{"compound": "interstitial Cu near the interface of amorphous Al2O3 on amorphous InGaZnO4", "system": "1.2 Å into the amorphous InGaZnO4 from interface 1, bonded to 4 O at charge +3, bonded to 3 O at charge +1", "method": "HSE06", "remark": "one site in one model; the glass itself may hold the carrier", "trap energy E_T − E_V for the +2/+1 transition, with respect to the a-InGaZnO4 valence band [eV]": 2.04, "depth of the (+2/+1) defect level below the conduction band edge of amorphous InGaZnO4 [eV]": 0.59, "trap energy E_T − E_V for the +2/+1 transition, with respect to the a-Al2O3 valence band [eV]": 1.63, "depth of the (+2/+1) defect level below the conduction band edge of amorphous Al2O3 [eV]": 3.80}
{"compound": "interstitial Zn near the interface of amorphous SiO2 on amorphous InGaZnO4 (model 2)", "system": "0.7 Å into the amorphous SiO2 from interface 1, bonded to 4 O at charge +2, bonded to 4 O at charge 0", "method": "HSE06", "remark": "one site in one model; one charge is only metastable; includes a wider rearrangement of the stack; this method missed its lab check", "trap energy E_T − E_V for the +2/+1 transition, with respect to the a-InGaZnO4 valence band [eV]": 3.38, "depth of the (+2/+1) defect level below the conduction band edge of amorphous InGaZnO4 [eV]": -0.76, "trap energy E_T − E_V for the +2/+1 transition, with respect to the a-SiO2 valence band [eV]": 4.81, "depth of the (+2/+1) defect level below the conduction band edge of amorphous SiO2 [eV]": 2.66, "trap energy E_T − E_V for the +2/0 transition, with respect to the a-InGaZnO4 valence band [eV]": 2.69, "depth of the (+2/0) defect level below the conduction band edge of amorphous InGaZnO4 [eV]": -0.07}
{"compound": "oxygen interstitial near the heterointerface of an amorphous HfO2 film on amorphous InGaZnO4", "system": "3.2 Å into the amorphous HfO2 from interface 2, bonded to 1 Hf + 1 O at charge +2, bonded to 1 Ga + 2 In + 1 Zn at charge -2", "method": "HISS", "remark": "one site in one model; a metastable level in HSE06; the defect moves or rebonds away from this site; not converged with the cell's size; its depth differs with its charge; the same calculation in HSE06 missed its lab check", "trap energy E_T − E_V for the -1/-2 transition, with respect to the a-InGaZnO4 valence band [eV]": 1.31}